| Formula | Space group | Case | lab value | Method | Remark | Result |
|---|---|---|---|---|---|---|
| SnSiGeC | R3m | - | - | DFT-PBE | doubtful: the cell and its end members may not have kept one structure | energy relative to the composition-weighted average of SnSiGe2 and SnSiC2 in their R3m forms 121.9 meV/atom |
| CaAgP(10-10) slab | P-62m, no. 189 | 6.0 Å film | - | DFT-PBEsol | - | mean distance to the closest neighbouring atom 2.651 Å; extent of the slab's atomic coordinates along the surface normal 4.886 Å; shortest interatomic distance 2.538 Å |
| MoVS3Te | Pm, no. 6 | freestanding sheet, 2 layers | - | DFT-r2SCAN | doubtful | work function Φ 5.96 eV |
| layered lithium niobite | - | neutral vacancy on the O sublattice (V_O), 32-atom cell | - | DFT-PBEsol | - | calculated maximum gap around the Fermi energy 1.135 eV; calculated energy gap between occupied and unoccupied states 1.135 eV |
| 1T-titanium(IV) sulfide | - | substitutional Al impurity at the Ti site (Al_Ti), 1 in 9 | - | GFN1-xTB (tight binding) | doubtful: it relaxed to a cell whose proportions differ from the given one's by over 8% | electronic density of states near the Fermi level (within about 0.4 eV) 0.524 states/eV per atom |
| PdAg3(100) slab | I4/mmm, no. 139 | 10.3 Å film | - | DFT (LDA) | - | electronic density of states near the Fermi level (within about 0.2 eV) 0.293 states/eV per atom |
| B1 indium(III) nitride | - | substitutional Zr impurity at the In site (Zr_In), 1 in 16 | - | DFT-PBE | - | lattice parameter a 4.723 Å; average nearest-neighbor distance at the 6-coordinate dopant site 2.289 Å; ΔV/V (per-atom volumes) 0.906 % |
| SrCu4As2 | R-3m | Lu substituting for Sr, 1 in 4 | - | DFT-PBEsol | - | energy of substitution 0.24 eV |
| ζ-Fe2N-type tungsten semicarbide | - | - | - | DFT (LDA) | - | electronic density of states near the Fermi level (within about 0.4 eV) 0.473 states/eV per atom |
| Sc6VTe2 | P-62m | - | - | DFT-PBE | doubtful: it includes the strain energy of another functional's geometry | formation energy per atom -0.54 eV/atom |
| hafnium diselenide | - | neutral vacancy on the Hf sublattice (V_Hf) in a sheet, under +1% of biaxial strain in its plane, 36-atom cell | - | DFT-PBE | doubtful: the moment doesn't fit the electron count, so bands are partly filled on this k-mesh | total magnetic moment per cell 1.5 Bohr magnetons; largest atomic spin magnetic moment 0.229 Bohr magnetons |
| IrCo2Ag | Pmmm | - | - | DFT-PBEsol | without LO-TO splitting | top zone-centre optical mode 230 cm^-1 |
| ordered Ge1.5Si1.5N4 | P-6, no. 174 | neutral antisite Si on the Ge sublattice (Si_Ge), 28-atom cell | - | DFT-r2SCAN | - | average outward relaxation of the first-neighbor shell around the defect -0.082 Å; displacement d_max of the most displaced host atom 0.089 Å |
| NiGaS2Br2 | Pmm2, no. 25 | neutral vacancy on the Ni sublattice (V_Ni), 24-atom cell, from the pure elements | - | rVV10 | - | defect formation energy 2.23 eV |
| sodium lanthanum sulfide(110) slab | I4_1/amd, no. 141 | 8.1 Å film | - | DFT-PBEsol | - | E_surf 0.80 J/m2 |
| theta-aluminium oxide(100) slab | C2/m, no. 12 | 5.8 Å film | Al2O3 (phase not stated): mean surface energy = 0.905 J/m² (polycrystal) | DFT-PBE | - | E_surf 0.57 J/m2 |
| In2CTe | R3m, no. 160 | substitutional Cl impurity at the Te site (Cl_Te), 1 in 7 | - | PBE+D4 | doubtful | electronic density of states near the Fermi level (within about 0.4 eV) 0.149 states/eV per atom |
| TiNbCuAl5 | P4/mmm, no. 123 | neutral vacancy on the Cu sublattice (V_Cu), 32-atom cell, from the pure elements | - | MACE-MPA-0 (machine-learned potential) | - | defect formation energy 1.35 eV |
| tungsten diphosphide(110) slab | C2/m, no. 12 | 8.7 Å film | - | DFT (LDA) | - | work function Φ 4.99 eV |
| MgHg2STe2(11-20) slab | P3m1, no. 156 | 8.9 Å film | - | PET-OMAD-S (machine-learned potential) | - | E_surf 0.17 J/m2 |
| Na2HF | P4/mmm, no. 123 | - | - | r²SCAN+D3(BJ) | - | G_Hill 29.65 GPa; modulus of elasticity (Hill average) 71.25 GPa; energy relative to the composition-weighted average of NaF and NaH in their Fm-3m forms 7.733 meV/atom; VRH Poisson's ratio 0.202; longitudinal sound speed in the polycrystalline material 6.026 km/s; polycrystalline transverse sound velocity 3.684 km/s |
| Al2AsPO8 | I-4, no. 82 | - | - | MACE-MPA-0+D3(BJ) (machine-learned potential) | - | elastic constant C44 17.20 GPa; maximum zone-centre phonon frequency ω_max of the modelled cell 1127 cm^-1; energy relative to the composition-weighted average of AlAsO4 and AlPO4 in their I-4 forms -0.462 meV/atom; VRH Poisson's ratio 0.121; longitudinal sound speed in the polycrystalline material 4.265 km/s; polycrystalline transverse sound velocity 2.800 km/s |
| bismuth telluride iodide | P3m1, no. 156 | freestanding sheet, 1 layer | - | PBE+D3(BJ) | doubtful | electron affinity 4.29 eV |
| FeB-type TiSi | Pnma | (001) surface, 7.5 Å film | - | DFT-PBE | - | electronic density of states near the Fermi level (within about 0.2 eV) 1.065 states/eV per atom |
| TiSnSe4 | C2/m, no. 12 | freestanding sheet, 2 layers | - | rev-vdW-DF2 | - | work function Φ 6.03 eV |
| CsKS(110) slab | F-43m, no. 216 | 13.7 Å film | - | RPBE | - | VBM depth below vacuum 2.54 eV |
| potassium tellurite | P-3, no. 147 | - | - | HSE06@PBE | - | calculated energy gap 4.74 eV |
| MoSi | P2_13, no. 198 | substitutional Ga impurity at the Si site (Ga_Si), 12.5% Ga | - | r²SCAN+rVV10 | doubtful: the average over energy may be far from the value at the Fermi level itself, and can even change the other way | electronic density of states near the Fermi level (within about 0.4 eV) 0.590 states/eV per atom |
| potassium fluorogermanate | P-3, no. 147 | neutral vacancy on the F sublattice (V_F), 27-atom cell | - | vdW-DF-cx | - | total magnetic moment per cell 1 Bohr magnetons; largest atomic spin magnetic moment 0.491 Bohr magnetons |
| Ba2SO5 | C2/m, no. 12 | - | - | SevenNet-l3i5 (machine-learned potential) | - | G_Hill 11.10 GPa; modulus of elasticity (Hill average) 30.00 GPa; maximum zone-centre phonon frequency ω_max of the modelled cell 1074 cm^-1; VRH Poisson's ratio 0.351; longitudinal sound speed in the polycrystalline material 3.341 km/s; polycrystalline transverse sound velocity 1.601 km/s |
| GeO2 | C2221 | (110) surface, 4.4 Å film | - | HSE06@PBE | - | electron affinity 4.31 eV |
| ordered GaP0.4As0.4Sb0.2(11-20) slab | R3m, no. 160 | 6.1 Å film | - | DFT-PBE | - | electron affinity 4.69 eV |